MnFe3CoNi3 (Imm2); MACE-MPA-0 (machine-learned potential); volume: 11.5 Å³ per atom
SnC$_{2}$N$_{4}$ (Pn$\bar{3}$m); WC (remark: without LO-TO splitting); maximum zone-center phonon frequency (no LO-TO splitting): 2398 cm^-1